Calculated properties

compound, space group, case, method, computed band gap [eV], experiment
6H-ZnS, P63mc, started as P63mc (form 2), DFT (PBE), 2.04, band gap 3.84 eV (6H)
InCu7O4, R-3m, pressurized to 4 GPa, DFT (PBE), 0.00, -
TiSnNbS6, P3m1, +2% strain applied along the [11-20] axis, PBE+D3(BJ), 0.00, -
Al2AsSb, P-4m2, "(001) biaxial strain, ε = +1%", DFT (r2SCAN), 1.05, -
MnAu, C2/m, -0.5% biaxial strain in the (100) plane, DFT (PBE), 0.00, "unstrained MnAu (phase not stated): band gap 0 eV (metallic, no gap)"
2H-tungsten diselenide, P6_3/mmc, -1.5% strain applied along the [0001] axis, HSE06@PBE, 1.18, WSe2 (P63/mmc): band gap 1.2 eV (n-type)
ZrTiPt2Si4, Pm, "(010) biaxial strain, ε = +1.5%", MS2, 0.00, -
Mg2Zn3O5, Cm, "+1.5% [100] uniaxial strain, lateral dimensions fixed", DFT-LDA, 1.57, "Zn0.6Mg0.4O (alloy, wurtzite, P63mc): optical gap 4.35 eV (film, 298 K, approximate, excitonic absorption edge, barrier layers, optical transmittance)"